Calculated properties

Q: What does PET-OMAD-S+D3(BJ) (machine-learned potential) give for the (010) surface plane of Sb4Se3Te3 (C2/m) (6.2 Å thick)?
A: The surface energy per unit area is 0.8 J m-2.

Task: estimate the PBE result for the (001) surface plane of face-centered cubic Pd (9.8 Å thick) (remark: doubtful: it includes the strain energy of another functional's geometry).
Answer: surface energy per unit area 1.7 J m-2
Experimentally, Pd (fcc, Fm-3m) has a mean surface energy of 2.1 J/m².

Task: estimate the PET-OMAD-S (machine-learned potential) result for the (100) surface of Sc4AlN5 (C2/m) (13.5 Å film).
Answer: surface energy per unit area 3.4 J m-2

Q: What does LDA give for the (010) surface of TiMo (Cmmm) (4.7 Å film)?
A: The surface energy per unit area is 2.6 J m-2.

Q: What does PBE give for the (10-10) surface plane of Hf3CN2 (P-3m1) (5.5 Å thick) (remark: doubtful: it includes the strain energy of another functional's geometry)?
A: The surface energy per unit area is 2.9 J m-2.

Task: estimate the PBE result for the (11-20) surface plane of ZnGeN2 (R3m) (6.4 Å thick).
Answer: surface energy per unit area 1.1 J m-2

Task: estimate the MACE-MPA-0 (machine-learned potential) result for the (11-20) surface plane of AlBN2 (R3m) (4.3 Å thick).
Answer: surface energy per unit area 1.3 J m-2

Q: What does AM05 give for the (11-20) surface plane of 2H-AlP (9.6 Å thick)?
A: The surface energy per unit area is 0.9 J m-2.

Q: What does vdW-DF-C09 give for the (11-20) surface plane of niccolite (NiAs) (7.2 Å thick)?
A: The surface energy per unit area is 1.4 J m-2.

Task: estimate the MACE-MPA-0 (machine-learned potential) result for the (001) surface plane of bcc Cr (8.5 Å thick).
Answer: surface energy per unit area 3.4 J m-2
In the lab, Cr (bcc, Im-3m) shows a mean surface energy of 2.32 J/m² (best value, extrapolated to 0 K).

Q: What does LDA give for the (11-20) surface plane of intermetallic RhCo (P-6m2) (9.2 Å thick) (remark: doubtful: it includes the strain energy of another functional's geometry)?
A: The surface energy per unit area is 2.9 J m-2.

Task: estimate the PBE result for the (010) surface of PdNiTe4 (C2/m) (6.0 Å film).
Answer: surface energy per unit area 0.5 J m-2

Q: What does PET-OMat-S (machine-learned potential) give for the (010) surface of Hf2ZrMoC4 (C2/m) (6.5 Å film)?
A: The surface energy per unit area is 2.8 J m-2.

Task: estimate the PBEsol result for the (11-20) surface plane of Cd2SSe (P3m1) (8.4 Å thick).
Answer: surface energy per unit area 0.3 J m-2

Q: What does PET-OMat-S (machine-learned potential) give for the (010) surface plane of orthorhombic PtSi (Pnma) (5.4 Å thick)?
A: The surface energy per unit area is 1.4 J m-2.

Q: What does MEAM (force field) give for the (11-20) surface plane of intermetallic Co2Pd (P-3m1) (5.3 Å thick)?
A: The surface energy per unit area is 2.1 J m-2.

Q: What does MACE-MPA-0 (machine-learned potential) give for the (11-20) surface of PtSeTe (P3m1) (7.8 Å film)?
A: The surface energy per unit area is 0.7 J m-2.

Task: estimate the optB88-vdW result for the (100) surface plane of IrCoGeSi (P21) (18.4 Å thick) (remark: doubtful: it includes the strain energy of another functional's geometry).
Answer: surface energy per unit area 1.6 J m-2

Q: What does PBE give for the (11-20) surface plane of hcp Pt (6.9 Å thick)?
A: The surface energy per unit area is 1.7 J m-2.
Experiment gives Pt (Fm-3m) a mean surface energy of 2.28 J/m² (solid at melting point).

Task: estimate the PBE+D3 result for the (001) surface plane of BaCO3 (Pnma) (17.8 Å thick) (remark: doubtful: it includes the strain energy of another functional's geometry).
Answer: surface energy per unit area 0.7 J m-2

Q: What does PBEsol give for the (110) surface of fluorite-type PtGa2 (Fm-3m) (10.5 Å film)?
A: The surface energy per unit area is 1.2 J m-2.

Task: estimate the EAM (force field) result for the (101) surface plane of CuAl2-type Zr2Ni (4.1 Å thick).
Answer: surface energy per unit area 2.0 J m-2

Task: estimate the AM05 result for the (010) surface of PdNiSi2 (Pmc21) (5.9 Å film) (remark: doubtful: it includes the strain energy of another functional's geometry).
Answer: surface energy per unit area 2.0 J m-2

Task: estimate the PET-MAD-S 1.6 (machine-learned potential) result for the (001) surface plane of B1 InN (13.9 Å thick).
Answer: surface energy per unit area 1.0 J m-2